Relaxed structures from a DFT study of the reaction RhCl(CO)2* + Al* → Rh(CO)2* + AlCl* on Al/Rh-terminated RhAl(110) precovered with 15.8 Al per nm²

They can include metastable forms and reference structures, such as a clean host or a free molecule. Learned potentials proposed many of the starting structures, and made any amorphous part.

A slab (Al48Rh32), relaxed in rev-vdW-DF2 with the first 32 atoms held:
80
Lattice="10.3569 0 0 -3.4523 9.7646 0 0 0 25" pbc="T T F"
Rh 0.863 1.221 6
Al 3.452 1.221 6
Rh 6.042 1.221 6
Al 8.631 1.221 6
Al 0 3.662 6
Rh 2.589 3.662 6
Al 5.178 3.662 6
Rh 7.768 3.662 6
Rh -0.863 6.103 6
Al 1.726 6.103 6
Rh 4.315 6.103 6
Al 6.905 6.103 6
Al -1.726 8.544 6
Rh 0.863 8.544 6
Al 3.452 8.544 6
Rh 6.042 8.544 6
Al 0 0 8.114
Rh 2.589 0 8.114
Al 5.178 0 8.114
Rh 7.768 0 8.114
Rh -0.863 2.441 8.114
Al 1.726 2.441 8.114
Rh 4.315 2.441 8.114
Al 6.905 2.441 8.114
Al -1.726 4.882 8.114
Rh 0.863 4.882 8.114
Al 3.452 4.882 8.114
Rh 6.042 4.882 8.114
Rh -2.589 7.324 8.114
Al 0 7.324 8.114
Rh 2.589 7.324 8.114
Al 5.179 7.324 8.114
Rh 0.864 1.22 10.215
Al 3.448 1.223 10.247
Rh 6.042 1.22 10.215
Al 8.627 1.224 10.247
Al -0.004 3.665 10.247
Rh 2.59 3.661 10.215
Al 5.174 3.665 10.247
Rh 7.768 3.661 10.215
Rh -0.862 6.102 10.215
Al 1.722 6.106 10.247
Rh 4.316 6.102 10.215
Al 6.9 6.106 10.247
Al -1.73 8.547 10.247
Rh 0.864 8.543 10.215
Al 3.448 8.547 10.247
Rh 6.042 8.543 10.215
Al 5.145 0.023 12.298
Al 10.324 0.023 12.297
Al 1.693 2.464 12.297
Al 6.872 2.464 12.297
Al 3.42 4.906 12.298
Al 8.598 4.905 12.297
Al -0.033 7.347 12.298
Al 5.146 7.346 12.297
Rh -0.857 2.437 12.415
Rh 4.322 2.437 12.415
Rh 0.869 4.878 12.415
Rh 6.047 4.878 12.416
Rh -2.583 7.319 12.415
Rh 2.595 7.319 12.415
Rh -0.858 9.761 12.415
Rh 4.322 9.76 12.415
Al 2.911 1.602 14.535
Al 8.091 1.603 14.535
Al -0.541 4.043 14.535
Al 4.638 4.045 14.536
Al 1.186 6.486 14.535
Al 6.364 6.485 14.535
Al -2.266 8.926 14.534
Al 2.912 8.926 14.535
Al 0.285 1.629 14.911
Al 5.464 1.63 14.906
Al 2.011 4.071 14.906
Al 7.189 4.07 14.91
Al -1.441 6.511 14.908
Al 3.737 6.512 14.911
Al 0.285 8.953 14.913
Al 5.464 8.953 14.907
